gaseous TiCp(NH2)3
functional: PBE0-D3(BJ)
molecular dipole moment: 0.02 D
highest occupied molecular orbital eigenvalue, ε$_{HOMO}$: -6.47 eV
calculated HOMO–LUMO gap: 5.79 eV
E$_{ZPE}$: 422.1 kJ/mol
S°_298: 422 J/(mol K)
ω of the strongest IR band (harmonic): 820 1/cm

amorphous In-Ga-Zn-O (In:Ga:Zn = 5:1:6), O atom (bonded to 2 In and 2 Zn at 1.92 to 2.25 Å), melt-quench model no. 1, without defects
functional: r2SCAN
remark: such values missed their lab check; a learned potential made the glass; the sign means little, as η is near 1
¹⁷O quadrupolar coupling constant C_Q: -1.87 MHz
EFG asymmetry parameter η: 0.99

the gas-phase dissociation Zr(SMe)4⁻ → Zr(SMe)3 + SMe⁻
functional: ωB97M-V//ωB97X-D3(BJ)
remark: not checked against measurements
energy change on dissociation at 0 K: 3.20 eV

O-site N in amorphous In-Ga mixed oxide ([In]:[Ga] = 1:1), in place of an O atom that was bonded to Ga at 1.88 and 1.93 Å and In at 2.17 Å, Fermi level at the bottom of the conduction band, with 1/2 N$_{2}$ and 1/2 O$_{2}$ as references
functional: r2SCAN
remark: a learned potential made the glass; not checked against measurements, and a related check on crystals missed; one site in one model
E$_{f}$ (q = +1): 5.33 eV
E$_{f}$ (q = -1): 4.31 eV

[TaBr(OH)$_{4}$(H$_{2}$O)](aq), octahedrally coordinated, singlet spin state
functional: ωB97M-V/SMD//B3LYP-D4 with 12 explicit outer waters
summed IAO partial charge of the outer waters: 0.26 e

adsorbed CH$_{2}$CH on Al-terminated Al$_{3}$Ti(110)
functional: rev-vdW-DF2
adsorbate net charge from Bader charge analysis: -1.91 e
ΔΦ$_{ads}$ at an area of 1.4 nm² per adsorbate: -0.21 eV
highest unscaled harmonic adsorbate frequency ω$_{max}$: 2930 1/cm

interstitial Bi in amorphous Al$_{2}$O$_{3}$, in charge state +1, mean value across supercells
functional: PBEsol on r2SCAN geometries
remark: not checked against measurements; a learned potential made the glass; a lower path may be missing
effective migration barrier over 10 Å, measured from the lowest site: 4.07 eV

disilicon dinitride oxide (Si$_{2}$N$_{2}$O) (space group No. 36), $\mathrm{Sb_{Si}}$ defect, charge 0, spin 1/2, about C1 symmetry, nucleus: N with 2 Si at 1.71 to 1.72 Å and 1 Sb at 2.02 Å, 2.02 Å from the atom with the most spin
functional: DD-PBE0 on HSE06 geometries
isotropic ¹⁴N hfcc: 6.94 MHz
¹⁴N dipolar HFCC A$_{dip}$ (A∥ = A$_{iso}$ + 2A_dip): 1.01 MHz
¹⁴N nuclear quadrupole coupling constant: -2.87 MHz
Voronoi spin population of the atom: 0.016 electrons